Computed values

1. Pca2₁ Hf₀.₅Zr₀.₅O₂ with 6.25% Y on cation sites, compensated by vacancies on 1.56% of O sites, (111) film, -1% biaxial strain, Hf₁₅Zr₁₅Y₂O₆₃ SQS cell, single domain, axis 1 = long axis, axis 3 ∥ P (fluorite reference): r2SCAN meta-GGA (remark: not checked against measurements) clamped-film piezoelectric coefficient d33,f along the film normal -2.73 pm/V
2. Pca2₁ ZrO₂ with 6.25% Er on cation sites, compensated by vacancies on 1.56% of O sites, (001) film, +2% biaxial strain, Zr₃₀Er₂O₆₃ SQS cell, single domain, axis 1 = long axis, axis 3 ∥ P (fluorite reference): DFT-LDA (remark: not checked against measurements) clamped-film piezoelectric coefficient d33,f along the film normal -6.33 pm/V